Computed values

crystal & theory & remark & reaction barrier measured from the adsorbed reactant [eV] & apparent activation barrier, referenced to the gas-phase reactant [eV] \\
\hline
Mo(CH2CHCH2)4* dissociation to Mo(CH2CHCH2)3(CH2CHCH)* + H* at the (110) surface of molybdenum & rev-vdW-DF2 & this method missed its lab check; the barrier may be too low, as DFT didn't follow the whole path & 0.53 & -1.88 \\